## LaFeO3 [R-3c], spins up-down-up-down
DFT (PBEsol) results
mean distance to the nearest neighbour: 2.033 Å

## monoclinic Fe7Hf2 [C2/m], +3.38% shear strain between [100] and [010]
r2SCAN meta-GGA results
mean distance to the nearest neighbour: 2.509 Å
shortest distance from Fe to its first shell of neighbours: 2.381 Å
longest distance from Fe to its first shell of neighbours: 2.873 Å

## orthorhombic C4Ga8S2SeTe [Imm2], on the lattice of Sc8C4S2TeSe
DFT (PBEsol) results
mean distance to the nearest neighbour: 2.102 Å
mean distance from the Ga site to its first shell of neighbours: 2.364 Å

## monoclinic Be3Hg2Se3Te2 [Cm], +2% uniaxial strain along [010], other dimensions held
HSE06 hybrid DFT results
mean distance to the nearest neighbour: 2.380 Å
shortest distance from Be to its first shell of neighbours: 2.212 Å
longest distance from Be to its first shell of neighbours: 2.496 Å

## tetragonal CaTiO3 [I4/mcm], +1.5% shear strain between [100] and [001]
HSE06 hybrid DFT results
mean distance to the nearest neighbour: 2.039 Å
shortest distance from Ca to its first shell of neighbours: 2.433 Å
longest distance from Ca to its first shell of neighbours: 2.692 Å

## cubic CrO6PbSnSr [F-43m], on the lattice of BaSrCrSnO6
r2SCAN meta-GGA results
mean distance to the nearest neighbour: 2.126 Å
mean distance from the Pb site to its 12 nearest neighbours: 2.823 Å

## tetragonal Au4CoCuNi2 [P4mm]
DFT (PBEsol) results
mean distance to the nearest neighbour: 2.653 Å
mean distance from the Au site to its 12 nearest neighbours: 2.700 Å

## tetragonal Cd5Sc4Ti [P4/mmm], +1% biaxial strain in the (110) plane, other dimensions held
DFT (PBEsol) results
mean distance to the nearest neighbour: 2.985 Å
shortest distance from Cd to its first shell of neighbours: 2.903 Å
longest distance from Cd to its first shell of neighbours: 3.550 Å